Calculated properties

Mg6RhIr (space group #25) was studied in DFT (r2SCAN), where its Rh 4d PDOS at E_F (states/eV/Rh atom) equals 0.47 and its Ir 5d PDOS at E_F (states/eV/Ir atom) equals 0.50.

BaPt2Ga (space group #166) was studied in DFT (r2SCAN), where its average QTAIM charge of Ba equals 1.32 e, its average QTAIM charge of Pt equals -0.94 e and its average QTAIM charge of Ga equals 0.56 e.